## Ba2ZrTiO6 (Amm2)
at 0 K, r2SCAN results
largest clamped Pockels coefficient r: 14.75 pm/V
largest clamped n³r: 149.0 pm/V
clamped n³r over the permittivity along the field in the best direction: 3.55 pm/V